Simulation summary

Calculations on the (110) surface of zinc-blende GaN [F-43m] (8.1 Å film) with PBEsol yield an E<sub>vac</sub> − E<sub>VBM</sub> of 5.8 eV. Measurements on GaN (P63mc) find an ionisation energy of 7.5 eV (p-type; sum of electron affinity and band gap).
With HSE06, we obtain for the (100) surface of GeSi2 [I-4m2] (7.9 Å film, hydrogen-capped) an E<sub>vac</sub> − E<sub>VBM</sub> of 5.1 eV.
With PBEsol, we obtain for the (11-20) surface of GaAlN2 [R3m] (4.7 Å film) an E<sub>vac</sub> − E<sub>VBM</sub> of 5.4 eV.
Calculations on the Ge<sub>2</sub>SiC (11-20) surface [P3m1, trigonal] (7.0 Å thick film) with PBEsol yield an E<sub>vac</sub> − E<sub>VBM</sub> of 4.6 eV.
With LDA, we obtain for the zircon-type yttrium orthoarsenate (110) surface (10.0 Å thick film) an E<sub>vac</sub> − E<sub>VBM</sub> of 7.9 eV.
Calculations on the 2H-copper indium oxide (11-20) surface [P6<sub>3</sub>/mmc, hexagonal] (5.0 Å thick film) with r2SCAN+D3(BJ) yield an E<sub>vac</sub> − E<sub>VBM</sub> of 4.6 eV.
With HSE06, we obtain for the ordered InAs<sub>0.5</sub>Sb<sub>0.5</sub> (11-20) surface [P3m1, trigonal] (8.9 Å thick film) an E<sub>vac</sub> − E<sub>VBM</sub> of 5.3 eV.
With r2SCAN+D3(BJ), we obtain for the In<sub>2</sub>GaAs<sub>3</sub> (11-20) surface [P3m1, trigonal] (4.3 Å thick film) an E<sub>vac</sub> − E<sub>VBM</sub> of 5.4 eV.
Calculations on a (110)-cut slab of strontium difluoride (slab thickness of about 8 Å) with r2SCAN+SOC yield an E<sub>vac</sub> − E<sub>VBM</sub> of 7.0 eV.
Calculations on the BeZnO<sub>2</sub> (11-20) surface [P3m1, trigonal] (8.9 Å thick film) with HSE06 yield an E<sub>vac</sub> − E<sub>VBM</sub> of 7.1 eV.
With r2SCAN, we obtain for the CdHgZnTe<sub>3</sub> (100) surface [Imm2, orthorhombic] (4.5 Å thick film) an E<sub>vac</sub> − E<sub>VBM</sub> of 5.4 eV.
With PBEsol+D3, we obtain for the β-trigermanium tetranitride (0001) surface (7.7 Å thick film) an E<sub>vac</sub> − E<sub>VBM</sub> of 5.9 eV.
Calculations on an isolated sheet of Ga<sub>8</sub>Te<sub>3</sub>SeS<sub>4</sub> with LDA (remark: doubtful) yield an E<sub>vac</sub> − E<sub>VBM</sub> of 5.6 eV.
Calculations on a neutral Te-on-Se antisite in a sheet of Sb2SeTe2 (35-atom cell) with WC (remark: doubtful) yield an E<sub>vac</sub> − E<sub>VBM</sub> of 5.4 eV.
With PBE+D3(BJ), we obtain for the ordered Sn<sub>0.5</sub>Ge<sub>0.5</sub>O<sub>2</sub> (010) surface [P2<sub>1</sub>2<sub>1</sub>2, orthorhombic] (10.2 Å thick film) an E<sub>vac</sub> − E<sub>VBM</sub> of 7.2 eV.
With PBEsol, we obtain for the Ga<sub>3</sub>AsSb<sub>2</sub> (11-20) surface [P3m1, trigonal] (6.3 Å thick film) an E<sub>vac</sub> − E<sub>VBM</sub> of 4.8 eV.
Calculations on a sheet of 2H-WSSe [P63mc] (3 layers) with LDA (remark: doubtful) yield an E<sub>vac</sub> − E<sub>VBM</sub> of 4.0 eV.
Calculations on the (110) surface of YScN2 [P4/mmm] (4.7 Å film) with r2SCAN yield an E<sub>vac</sub> − E<sub>VBM</sub> of 2.9 eV.
With PBE, we obtain for the matlockite PbFCl (100) surface (10.0 Å thick film) an E<sub>vac</sub> − E<sub>VBM</sub> of 6.4 eV.
Calculations on a (010)-cut slab of ZrSiN<sub>2</sub>F<sub>2</sub> (film thickness ~7 Å, plane indexed on the ordered lattice, H replacing the outermost F atoms) with PW91 yield an E<sub>vac</sub> − E<sub>VBM</sub> of 5.6 eV.
Calculations on an isolated sheet of SrBiS<sub>2</sub>F with r2SCAN yield an E<sub>vac</sub> − E<sub>VBM</sub> of 5.3 eV.
Calculations on the InScAl<sub>2</sub>O<sub>6</sub> (010) surface [P2<sub>1</sub>/c, monoclinic] (10.3 Å thick film) with PBE0 yield an E<sub>vac</sub> − E<sub>VBM</sub> of 7.5 eV.
Calculations on an isolated sheet of tungsten(VI) dioxydibromide [Pmma, orthorhombic] (1L nanosheet) with PBE yield an E<sub>vac</sub> − E<sub>VBM</sub> of 6.8 eV.
Calculations on the In<sub>2</sub>AlPAs<sub>2</sub> (010) surface [Cm, monoclinic] (6.2 Å thick film) with RPBE yield an E<sub>vac</sub> − E<sub>VBM</sub> of 5.0 eV.
Calculations on a sheet of HfPtS2Se2 [Pm] (2 layers) with PBE+D3(BJ) (remark: doubtful) yield an E<sub>vac</sub> − E<sub>VBM</sub> of 4.9 eV.
Calculations on an isolated sheet of ordered HfS<sub>0.75</sub>Se<sub>1.25</sub> with HSE06 yield an E<sub>vac</sub> − E<sub>VBM</sub> of 6.2 eV.
Calculations on the (11-20) surface of InAlPAs [P3m1] (8.1 Å film) with PBEsol yield an E<sub>vac</sub> − E<sub>VBM</sub> of 5.4 eV.
With HSE06@PBE, we obtain for the InGa<sub>2</sub>PAs<sub>2</sub> (100) surface [Imm2, orthorhombic] (8.1 Å thick film) an E<sub>vac</sub> − E<sub>VBM</sub> of 5.4 eV.
Calculations on the Al<sub>3</sub>PSb<sub>2</sub> (100) surface [Imm2, orthorhombic] (10.5 Å thick film) with HSE06@PBE yield an E<sub>vac</sub> − E<sub>VBM</sub> of 5.5 eV.
With r2SCAN, we obtain for the potassium bismuth disulfide (11-20) surface [R-3m, rhombohedral] (6.2 Å thick film) an E<sub>vac</sub> − E<sub>VBM</sub> of 4.3 eV.
With r2SCAN, we obtain for the H<sub>2</sub>Cd<sub>2</sub>O<sub>2</sub>BrCl (11-20) surface [P3m1, trigonal] (5.5 Å thick film) an E<sub>vac</sub> − E<sub>VBM</sub> of 7.2 eV.
With r2SCAN, we obtain for the B2 caesium iodide (110) surface (16.5 Å thick film) an E<sub>vac</sub> − E<sub>VBM</sub> of 5.2 eV. When CsI (Pm-3m) is measured, the ionisation energy is 6.4 eV (photoemission threshold).